Computed values

r²SCAN+rVV10 run on α-cristobalite SiO2(101) terminated by 4.9 non-geminal single silanol groups per nm², reaction O-SiMe3* + OH → O-SiMe2(OH)* + Me (ligand's substitution by a radical; following O-H* + SiMe3(NMe2) → O-SiMe3* + HNMe2; the grafted Si is bonded to one O of the surface), A = 1.63 nm² per surface cell (remark: not checked against measurements; a barrierless path may exist; other bonds change too) finished: activation barrier (from an intermediate) = 1.33 eV, transition-state energy (relative to the separated reactants) = -0.09 eV, reverse barrier (from an intermediate) = 1.99 eV
HSE06-D3(BJ)//r²SCAN+rVV10 with a CCSD(T) cluster correction run on otherwise H-covered Si(110), reaction BH3(g) → BH2* + H* (dissociative adsorption) at two bonded surface atoms (bare Si and bare Si), 1.25 nm² cell (remark: r2SCAN+rVV10 missed its lab check on barriers; a higher saddle may lie on the way; the saddle covers only a later part of the step) finished: activation barrier (from the start of the path) = -0.01 eV, transition-state energy (relative to the separated reactants) = -1.71 eV, reverse barrier = 0.40 eV
HSE06-D3(BJ)//r²SCAN+rVV10 run on otherwise clean Si(001)-2×1, with its top layer of Ge, reaction PH* → P* + H* (decomposition of an adsorbed fragment; the group's H moves to a surface Ge atom that is bonded to its site) bridging neighbouring atoms of two dimers in one row (Ge and Ge), 2.36 nm² cell (remark: r2SCAN+rVV10 missed its lab check on barriers; other bonds change too; the path was followed in a higher electronic state; the surface rearranged as it relaxed) finished: activation barrier (from the start of the path) = 1.44 eV, reverse barrier = 0.76 eV
HSE06-D3(BJ)//r²SCAN+rVV10 run on β-Si3N4(0001) with 6.0 NH2 and 6.0 NH per nm², etch step (*N)2(*NH)TiF + HF(g) + H2O(g) → (*N)2TiF2···*NH2 + H2O(g) (HF adding across the Ti-N back bond (to *NH), with H2O as the proton's relay; Ti in place of the reacting Si atom), 1.50 nm² cell (remark: r2SCAN+rVV10 missed its lab check on barriers; a lower path may exist) finished: activation barrier (from the adsorbed state) = 0.91 eV, transition-state energy (relative to the separated reactants) = -0.32 eV, reverse barrier (from the adsorbed products) = 0.82 eV
HSE06-D3(BJ)//r²SCAN+rVV10 run on hydroxylated m-HfO2(-111) (2.3 terminal OH nm⁻², 2.3 bridging OH nm⁻²), reaction O-H* + O-HfCl3* → (O)2HfCl2* + HCl (later ligand exchange; following O-H* + HfCl4 → O-HfCl3* + HCl; the grafted Hf is bonded to two O and one OH of the surface), A = 1.31 nm² per surface cell (remark: r2SCAN+rVV10 missed its lab check on barriers) finished: activation barrier = 1.62 eV, reverse barrier (from the adsorbed products) = 0.02 eV, overall barrier (largest rise from any state to a later one, desorption included) = 2.14 eV
HSE06-D3(BJ)//r²SCAN+rVV10 run on amorphous Al2O3 with 7.2 OH per nm², reaction C2H3O2* + H2O → AcOH + OH* at a full inhibitor layer of acetic acid (bound by AcOH + OH* → C2H3O2* + H2O; 5.4 per nm²), 1.11 nm² cell (remark: r2SCAN+rVV10 missed its lab check on layers' densities and losses; a higher saddle may lie on the way; one patch of a glass that a learned potential made; the slab has a lower form; the top comes before the co-reactant splits) finished: activation barrier (from the adsorbed state) = 1.36 eV, transition-state energy (relative to the separated reactants) = 0.47 eV